Computed values

GdYGaHf₃N₃ [C2/m, monoclinic], (201̄) facet
functional: r²SCAN
work function Φ: 3.6 eV

CuBeAl₂GeAs₃S₂ [C222, orthorhombic]
functional: HSE
calculated Eg: 1.6 eV

Tl₂Ag₇Zn₁₆Al₇Te₃₂ [Cm, monoclinic]
functional: r²SCAN
calculated Eg: 1.0 eV

Ti₁₀Ge₃Si₃ [P6̄2m, hexagonal]
functional: r²SCAN
bulk modulus B0: 143 GPa